Simulation summary

crystal & space group & system & method & remark & result & lab value \\
\hline
ZnCd3Se2S2 & Pm, no. 6 & - & GGA-PBEsol & - & computed band gap 0.69 eV & - \\
demicheleite-(I) (BiSI) & Pnma & (010) surface, 6.2 Å film & HSE06@PBE & - & E_vac − E_VBM 6.02 eV & BiSI (Pnma): ionisation energy = 6.1 eV (approximate; BiOI contamination observed on sample surface) \\
Ge3Si2C & Cm, no. 8 & - & r²SCAN & - & electronic density of states near the Fermi level (within about 0.2 eV) 0.073 states/eV per atom & - \\
Zr2Si & I4/mcm, no. 140 & - & LDA & doubtful: it includes the strain energy of another functional's geometry & E_f -0.84 eV atom⁻¹ & formation enthalpy = -49.8 kcal/mol, or -0.72 eV/atom (298 K) \\
ZnSiAsBi & R3m, no. 160 & - & WC & doubtful: it includes the strain energy of another functional's geometry & E_f 0.05 eV atom⁻¹ & - \\
LuNbO4 & P2/c, no. 13 & neutral oxygen-site vacancy (4-fold site), 24-atom simulation cell, with respect to the elemental phases & r²SCAN & - & E_f 6.07 eV & - \\
ordered Sn0.5Ge0.25Si0.25 & P3m1, no. 156 & (11-20) facet, d_slab = 8.4 Å, hydrogen termination & r²SCAN & - & electron affinity 3.52 eV & - \\
MoGeSi & I4mm & - & PET-OMAD-S (machine-learned potential) & - & elastic modulus C44 142.4 GPa; Hill-averaged Poisson ratio 0.196; v_L (polycrystal) 6.951 km s⁻¹; transverse elastic wave velocity in the polycrystal 4.275 km s⁻¹; θ_D^el 582.4 K & - \\
ZrCo6Si6 & P6/mmm, no. 191 & - & PET-OMat-S (machine-learned potential) & - & bulk modulus K 202 GPa & - \\
HfZrSe2Te2 & P2/m, no. 10 & atomically thin sheet, 2-layer stack & LDA & - & work function φ 5.20 eV & - \\
antiperovskite La3AlC & - & - & r²SCAN & - & electronic density of states near the Fermi level (within about 0.4 eV) 0.640 states/eV per atom & - \\
ZnSiSb2 & R3m, no. 160 & tin incorporated on the silicon sublattice, substituted fraction x = 1/13 & GGA-PBEsol & - & energy of substitution -0.51 eV & - \\
Ag & R-3m, no. 166 & (0001) facet, film thickness 14.0 Å & SCC-DFTB (tight binding) & - & electronic density of states near the Fermi level (within about 0.2 eV) 0.357 states/eV per atom & - \\
GeSiN2O & Cc, no. 9 & (0 1 0) facet, film thickness 8.5 Å & GGA-PBEsol & - & computed direct gap E_g,dir 2.402 eV & - \\
SiO2 & C2, no. 5 & neutral interstitial copper, 36-atom supercell & RPBE+U & - & total spin moment per cell 0.998 μB; largest local spin magnetic moment μ_spin 0.295 μB & - \\
WGeSi & I4mm, no. 107 & (1 1 0) facet, film thickness 9.3 Å & GGA-PBE & - & work function φ 4.39 eV & - \\
cuprite Cu2O & - & (1 1 1) facet, film thickness 7.4 Å & GGA-PBEsol & - & electron affinity 4.31 eV & Cu2O (cuprite, Pn-3m): electron affinity = 3.1 eV (300 K, approximate) \\
Al2O3 & R-3 & (11-20) surface, 7.2 Å film & GGA-PBE & - & E_vac − E_VBM 7.20 eV & - \\
CrB-type YSi & - & (1 0 0) facet, film thickness 4.3 Å & GGA-PBE & - & mean nearest-neighbour distance 2.658 Å; slab thickness d between the centres of the outermost atoms 2.262 Å; min. internuclear distance 2.438 Å & - \\
Li2TaNbO6 & R3, no. 146 & palladium incorporated on the lithium sublattice (site 2 of 2), substituted fraction x = 1/8 & GGA-PBEsol & - & total spin moment per cell 1 μB; largest local spin magnetic moment μ_spin 0.654 μB & - \\
BiSb5Te9 & Cm, no. 8 & atomically thin sheet, 1 ML & LDA & - & electron affinity 4.35 eV & - \\
galena (PbS) & Fm-3m & (001) surface, 12.0 Å film & HSE & - & electron affinity 2.98 eV & PbS (Fm-3m): electron affinity = 4.6 eV (300 K) \\
Mn3Ir & P6_3/mmc, no. 194 & (10-10) facet, film thickness 8.9 Å & MACE-MPA-0 (machine-learned potential) & - & γ_surf 2.56 J/m² & - \\
SrCaIr3O8 & R3m & neutral Ir vacancy, 26-atom cell, from the pure elements & r²SCAN & - & E_f 2.90 eV & - \\